Relaxed structures from a DFT study of Ca on Zr's site next to interstitial F in ZrO2 (P21/c)

They can include metastable forms, forms that only their symmetry keeps from distorting, and reference structures, such as a clean host or a free molecule. Many lattices were held, and may come from another functional. Learned potentials proposed many of the starting structures, and made any amorphous part.

A supercell with the defect (1 Ca, 1 F, 96 O and 47 Zr atoms, charge -3), relaxed in r2SCAN:
145
Lattice="-4.2917 -10.4497 -5.2508 4.2917 -10.4497 5.2508 -11.1685 5.2249 5.2802" pbc="T T T"
Ca -3.269 -10.348 -3.76
O -5.04 -9.072 -2.666
O -4.624 -11.876 -2.463
O -4.435 -6.562 -2.518
O -2.614 -14.765 -1.841
O -7.812 -9.58 -1.803
O -2.523 -9.514 -1.76
O -2.616 -4.317 -1.829
Zr -6.051 -10.655 -1.528
Zr -6.039 -5.478 -1.524
Zr -3.761 -13.236 -1.122
Zr -8.999 -8.055 -1.081
Zr -3.798 -8.113 -1.135
O -12.312 -7.193 -0.977
O -2.123 -17.37 -0.79
O -7.267 -12.171 -0.783
O -7.236 -6.974 -0.799
O -2.099 -6.931 -0.792
O -2.24 -12.005 -0.488
O -0.316 -19.585 -0.208
O -5.359 -14.376 -0.14
O -0.255 -14.374 -0.127
O -10.528 -9.223 -0.092
O -5.378 -9.187 -0.082
O -0.222 -9.193 -0.083
O -5.392 -3.965 -0.104
O -0.267 -4.007 -0.134
O -10.464 -3.896 -0.131
O -9.986 -6.532 0.122
O -4.905 -6.499 0.12
O -4.932 -11.707 0.152
F -12.159 -5.437 0.625
O -3.029 -14 0.816
O -8.195 -8.733 0.823
O -3.047 -8.74 0.83
O -8.184 -3.515 0.823
O -3.053 -3.519 0.806
O -13.454 -3.214 0.846
Zr -1.283 -18.124 1.118
Zr -6.479 -12.837 1.113
Zr -11.727 -7.572 1.117
Zr -6.483 -7.622 1.102
Zr -1.332 -7.634 1.106
Zr -11.676 -2.406 1.104
Zr -6.489 -2.405 1.127
Zr -1.329 -2.387 1.099
Zr -1.351 -12.834 1.172
Zr -4.237 -15.466 1.54
Zr 0.909 -15.445 1.512
Zr -9.412 -10.222 1.537
Zr -4.245 -10.236 1.546
Zr 0.899 -10.228 1.531
Zr -9.433 -5.011 1.525
Zr -4.242 -5.018 1.528
Zr 0.9 -5.016 1.497
Zr -4.255 0.227 1.548
O -2.52 -16.603 1.847
O -7.669 -11.318 1.821
O -7.671 -6.108 1.826
O -2.531 -6.131 1.84
O -7.673 -0.887 1.819
O -2.569 -0.896 1.818
O -2.572 -11.375 1.964
O -13.035 -6.79 2.392
O -0.664 -14.351 2.531
O -5.811 -14.337 2.511
O -10.968 -9.086 2.521
O -5.808 -9.101 2.524
O -0.686 -9.119 2.528
O -10.979 -3.881 2.535
O -5.805 -3.892 2.521
O -0.665 -3.931 2.47
O -5.854 1.345 2.531
O -5.352 -17.016 2.764
O -10.504 -11.776 2.768
O -5.344 -11.789 2.759
O -0.2 -11.792 2.766
O -5.338 -6.568 2.751
O -0.193 -6.587 2.751
O -10.47 -6.522 2.757
O -10.506 -1.354 2.765
O -5.361 -1.35 2.769
O -3.458 -14.788 3.439
O 1.656 -9.554 3.42
O -8.637 -9.547 3.447
O -8.628 -4.327 3.43
O -3.474 -4.337 3.44
O -8.699 0.768 3.439
O -8.673 -14.804 3.476
O -3.489 -9.549 3.479
Zr -6.91 -10.66 3.738
Zr -6.921 -5.437 3.725
Zr -1.742 -5.429 3.734
Zr -12.077 -0.233 3.748
Zr -6.971 -15.907 3.825
Zr -12.082 -10.662 3.758
Zr -1.766 -10.663 3.779
Zr -12.124 -5.53 3.783
Zr -6.939 -0.226 3.754
Zr -4.659 -13.281 4.148
Zr -9.852 2.361 4.125
Zr -9.842 -13.264 4.2
Zr 0.473 -13.288 4.166
Zr 0.484 -8.055 4.17
Zr -9.846 -8.046 4.151
Zr -4.675 -8.041 4.171
Zr -9.854 -2.856 4.164
Zr -4.67 -2.826 4.166
O -8.074 -12.173 4.399
O -2.952 -12.17 4.495
O 2.128 -12.131 4.463
O -8.118 -6.933 4.458
O -2.96 -6.931 4.475
O -8.11 -1.755 4.465
O -6.26 -9.16 5.144
O -6.245 -3.959 5.138
O -1.108 -9.16 5.166
O -10.974 3.824 5.277
O -10.952 -11.671 5.38
O -5.762 -11.697 5.37
O -0.63 -11.716 5.394
O -10.945 -6.518 5.408
O -5.778 -6.484 5.369
O -0.631 -6.482 5.384
O -10.917 -1.303 5.399
O -5.778 -1.29 5.398
O -9.058 1.624 5.98
O -9.083 -8.701 6.062
O -3.938 -8.698 6.101
O 1.233 -8.726 6.068
O -9.054 -3.532 6.069
O -3.915 -3.493 6.077
Zr -7.353 -7.607 6.36
Zr -2.21 -7.593 6.397
Zr -7.35 -2.402 6.377
Zr -5.118 -10.25 6.781
Zr -5.112 -5.001 6.787
O -8.493 -11.242 7.06
O -8.557 -6.126 7.104
O -3.378 -6.064 7.086
O -8.555 -0.919 7.112
O -6.684 -3.887 7.75
O -6.69 -9.093 7.763
O -6.196 -6.56 7.969
Zr -7.765 -5.448 9.016
